First-principles data

## cadmium metastannate (R$\bar{3}$c, no. 167), (0001) in-plane biaxial strain of +1%
HSE06 results
strong-absorption onset (α = 10 μm⁻¹): 3.782 eV
reflectivity at 589 nm: 12.16 %
n at 589 nm: 2.071
extinction coefficient k at 589 nm: 0.000
n at 193 nm: 2.216
extinction coefficient k at 193 nm: 0.464

## ordered Mg$_{0.5}$Cd$_{0.5}$Te (Amm2, no. 38)
r2SCAN results
strong-absorption onset (α = 10 μm⁻¹): 2.883 eV
reflectivity at 589 nm: 23.20 %
n at 589 nm: 2.851
extinction coefficient k at 589 nm: 0.135
n at 193 nm: 1.687
extinction coefficient k at 193 nm: 2.501

## cubic potassium niobate, +3% strain applied along the [001] axis
DD-PBE0 results
strong-absorption onset (α = 10 μm⁻¹): 3.465 eV
reflectivity at 589 nm: 17.18 %
n at 589 nm: 2.416
extinction coefficient k at 589 nm: 0.000
n at 193 nm: 1.311
extinction coefficient k at 193 nm: 1.729
expt.: unstrained KNbO3 (Amm2): refractive index 2.21 (single crystal)

## yttrium(III) selenide (P$\bar{3}$m1, no. 164), under +1.5% shear between [1$\bar{1}$00] and [0001]
QSGW results
strong-absorption onset (α = 10 μm⁻¹): 3.012 eV
reflectivity at 589 nm: 25.82 %
n at 589 nm: 3.066
extinction coefficient k at 589 nm: 0.000
n at 193 nm: 2.227
extinction coefficient k at 193 nm: 2.131

## Ga$_{2}$ScB$_{2}$N$_{5}$ (R3m, no. 160)
r2SCAN results
strong-absorption onset (α = 10 μm⁻¹): 3.846 eV
reflectivity at 589 nm: 18.67 %
n at 589 nm: 2.521
extinction coefficient k at 589 nm: 0.000
n at 193 nm: 2.595
extinction coefficient k at 193 nm: 1.100

## Ba$_{2}$LaAcO$_{4}$Br$_{2}$ (Amm2, no. 38), with the lattice vectors of Ba$_{2}$LaAcO$_{4}$I$_{2}$
r2SCAN results
strong-absorption onset (α = 10 μm⁻¹): 5.105 eV
reflectivity at 589 nm: 10.55 %
n at 589 nm: 1.962
extinction coefficient k at 589 nm: 0.000
n at 193 nm: 2.414
extinction coefficient k at 193 nm: 0.988

## β-lead(II) oxide (Pbcm, no. 57), -1% strain applied along the [010] axis
rev-vdW-DF2 results
strong-absorption onset (α = 10 μm⁻¹): 2.562 eV
reflectivity at 589 nm: 27.94 %
n at 589 nm: 3.242
extinction coefficient k at 589 nm: 0.035
n at 193 nm: 1.728
extinction coefficient k at 193 nm: 1.633
expt.: unstrained PbO (massicot, Pbcm): refractive index 2.61 (at 589 nm)

## cadmium titanate (Pnma, no. 62)
M08-SO results
strong-absorption onset (α = 10 μm⁻¹): 7.306 eV
reflectivity at 589 nm: 11.82 %
n at 589 nm: 2.048
extinction coefficient k at 589 nm: 0.000
n at 193 nm: 2.521
extinction coefficient k at 193 nm: 0.000

## selenium dioxide (Pmc2$_{1}$, no. 26), (100) in-plane biaxial strain of +1.5%
rev-vdW-DF2 results
remark: doubtful: it relaxed to a cell whose proportions differ from the given one's by over 8%
strong-absorption onset (α = 10 μm⁻¹): 3.816 eV
reflectivity at 589 nm: 16.19 %
n at 589 nm: 2.347
extinction coefficient k at 589 nm: 0.000
n at 193 nm: 1.729
extinction coefficient k at 193 nm: 1.559
expt.: unstrained SeO2 (P42/mbc): refractive index 1.76 (at 589 nm)

## PbGe3Te4 (Pm)
r2SCAN-L results
remark: doubtful: the cells may differ in a second way, such as a distortion that only some of them made, so their differences needn't come from the stated change
strong-absorption onset (α = 10 μm⁻¹): 1.150 eV
reflectivity at 589 nm: 56.33 %
n at 589 nm: 5.195
extinction coefficient k at 589 nm: 3.034
n at 193 nm: 0.810
extinction coefficient k at 193 nm: 1.609

## lanthanum disilicate (C2/m, no. 12), at a pressure of 10 GPa
GW (G0W0@HSE06) results
strong-absorption onset (α = 10 μm⁻¹): 8.117 eV
reflectivity at 589 nm: 7.316 %
n at 589 nm: 1.742
extinction coefficient k at 589 nm: 0.000
n at 193 nm: 1.935
extinction coefficient k at 193 nm: 0.000
expt.: La2Si2O7 (phase not stated) at ambient pressure: refractive index 1.752 (at 589 nm, least principal value)

## KMgBiCl$_{6}$ (P312, no. 149), at a pressure of 3 GPa
DD-RSH-CAM results
strong-absorption onset (α = 10 μm⁻¹): 6.333 eV
reflectivity at 589 nm: 8.200 %
n at 589 nm: 1.802
extinction coefficient k at 589 nm: 0.000
n at 193 nm: 2.782
extinction coefficient k at 193 nm: 0.295

## ZnCdTaN3 (Cm)
r2SCAN results
strong-absorption onset (α = 10 μm⁻¹): 3.304 eV
reflectivity at 589 nm: 21.71 %
n at 589 nm: 2.745
extinction coefficient k at 589 nm: 0.000
n at 193 nm: 2.329
extinction coefficient k at 193 nm: 1.713

## Na$_{2}$HCl (P4/mmm, no. 123)
r2SCANh results
strong-absorption onset (α = 10 μm⁻¹): 5.422 eV
reflectivity at 589 nm: 5.690 %
n at 589 nm: 1.627
extinction coefficient k at 589 nm: 0.000
n at 193 nm: 2.003
extinction coefficient k at 193 nm: 0.891

## Mg$_{2}$Sn$_{3}$ZnO$_{6}$ (Pm, no. 6)
TPSSh results
strong-absorption onset (α = 10 μm⁻¹): 2.570 eV
reflectivity at 589 nm: 19.68 %
n at 589 nm: 2.595
extinction coefficient k at 589 nm: 0.019
n at 193 nm: 1.980
extinction coefficient k at 193 nm: 1.203

## InWN$_{3}$ (Pmc2$_{1}$, no. 26), (001) in-plane biaxial strain of +3%
PBEsol results
strong-absorption onset (α = 10 μm⁻¹): 1.756 eV
reflectivity at 589 nm: 44.85 %
n at 589 nm: 4.772
extinction coefficient k at 589 nm: 1.139
n at 193 nm: 1.967
extinction coefficient k at 193 nm: 1.894

## BaLu2PdO5 (P4/mbm)
HSE06 results
strong-absorption onset (α = 10 μm⁻¹): 4.865 eV
reflectivity at 589 nm: 13.29 %
n at 589 nm: 2.147
extinction coefficient k at 589 nm: 0.000
n at 193 nm: 2.528
extinction coefficient k at 193 nm: 0.875

## SrPbGeSe4 (Ama2)
PBEsol results
strong-absorption onset (α = 10 μm⁻¹): 1.924 eV
reflectivity at 589 nm: 38.04 %
n at 589 nm: 4.080
extinction coefficient k at 589 nm: 0.730
n at 193 nm: 1.577
extinction coefficient k at 193 nm: 2.083

## TlI-type tin monosulfide, -0.8% strain applied along the [010] axis
LDA results
strong-absorption onset (α = 10 μm⁻¹): 1.226 eV
reflectivity at 589 nm: 56.85 %
n at 589 nm: 5.302
extinction coefficient k at 589 nm: 3.071
n at 193 nm: 1.041
extinction coefficient k at 193 nm: 2.047
expt.: unstrained SnS (orthorhombic): refractive index 3.6 (single crystal, infrared, extrapolated to zero wavelength, excluding lattice and free-carrier parts, infrared reflection)

## ordered In$_{0.5}$Ga$_{0.25}$Al$_{0.25}$N (Amm2, no. 38)
r2SCAN results
strong-absorption onset (α = 10 μm⁻¹): 2.816 eV
reflectivity at 589 nm: 19.45 %
n at 589 nm: 2.539
extinction coefficient k at 589 nm: 0.290
n at 193 nm: 2.402
extinction coefficient k at 193 nm: 1.211

## ScGeIO$_{6}$ (P312, no. 149)
mBJ results
remark: doubtful: the cell's symmetry or starting geometry may have kept it from a lower structure
strong-absorption onset (α = 10 μm⁻¹): 2.979 eV
reflectivity at 589 nm: 14.07 %
n at 589 nm: 2.200
extinction coefficient k at 589 nm: 0.003
n at 193 nm: 1.965
extinction coefficient k at 193 nm: 0.650

## CaHF (P-43m)
WC results
strong-absorption onset (α = 10 μm⁻¹): 3.672 eV
reflectivity at 589 nm: 8.599 %
n at 589 nm: 1.830
extinction coefficient k at 589 nm: 0.000
n at 193 nm: 1.644
extinction coefficient k at 193 nm: 1.030

## ordered Cs$_{0.5}$Rb$_{0.5}$LaO$_{2}$ (P$\bar{6}$m2, no. 187)
LAK results
strong-absorption onset (α = 10 μm⁻¹): 4.555 eV
reflectivity at 589 nm: 10.80 %
n at 589 nm: 1.979
extinction coefficient k at 589 nm: 0.000
n at 193 nm: 2.276
extinction coefficient k at 193 nm: 0.834

## Li$_{3}$AgLu$_{4}$Se$_{8}$ (P$\bar{3}$m1, no. 164)
HSE06 results
strong-absorption onset (α = 10 μm⁻¹): 3.203 eV
reflectivity at 589 nm: 22.26 %
n at 589 nm: 2.787
extinction coefficient k at 589 nm: 0.001
n at 193 nm: 2.667
extinction coefficient k at 193 nm: 1.608